Computed values

We ran r2SCAN+rVV10 shifted to the HSE06 gap on TiSnO3 in I4/m and found that its refractive index at long wavelengths is 2.36, its electronic permittivity is 5.56, its refractive index at 589 nm is 2.52, its birefringence at long wavelengths is 0.060, its birefringence at 589 nm is 0.035 and its onset of direct absorption at 1 per μm is 2.95 eV.
We ran r²SCAN on Sc<sub>2</sub>HfPd<sub>3</sub>Ge<sub>3</sub> in Amm2, #38 and found that its electrons per atom (filled shells, Ge 4s) is 1.4, its band centre from the Fermi level (filled shells, Ge 4s) is -9.18 eV, its electrons per atom (filled shells, Ge 4p) is 3.2 and its band centre from the Fermi level (filled shells, Ge 4p) is -3.17 eV.